Calculated properties

grattarolaite (Fe3PO7) (R3m), +2.4% biaxial strain in the (0001) plane, other dimensions held; PBE (remark: not the ground state; doubtful); hole effective mass (harmonic mean over directions): 2.627 m0; elastic strain energy: 10.63 meV atom⁻¹
Sc3YIn2Ga3N9 (P31m); PBEsol; hole effective mass (harmonic mean over directions): 0.847 m0